Formula  System  Functional  Remark  Result
elementary step NH3* → NH2* + H* on PF3-covered Rh(111) with 3.0 preadsorbed PF3 per nm²  simulation cell of 1.01 nm² in the surface plane  RPBE//rev-vdW-DF2  not checked against measurements  reaction energy (each species adsorbed separately) 0.39 eV
the reaction AlHI2* → AlHI* + I* on Al/Cu-terminated η2-CuAl(001) (axes b < c < a)  -  r2SCAN+rVV10//rev-vdW-DF2  this method puts whole depositions too far uphill  reaction energy (each species adsorbed separately) -0.10 eV
reaction MoCp(CO)2(NO)* + H* → Mo(CO)2(NO)* + CpH* on Mo(111)  -  RPBE//rev-vdW-DF2  this method puts whole depositions too far uphill; an adsorbate's ring lies on the surface, and has nearly left its metal  reaction energy (each species adsorbed separately) 0.42 eV
otherwise H-covered Si(110)  reaction SnCl4(g) → SnCl3* + Cl* (dissociative adsorption) at two top atoms that face each other across a trough (bare Si and bare Si), 1.25 nm² cell  HSE06-D3(BJ)//r2SCAN+rVV10  not checked against measurements  reaction energy (from the separated reactants to the product) -3.38 eV